DFT results

rev-vdW-DF2 predicts that CH2CHCCH* + O* → CHCHCCH* + OH* on Ru(10-15) (remark: this method missed its lab check) has an activation barrier from reactants adsorbed at infinite separation of 1.45 eV.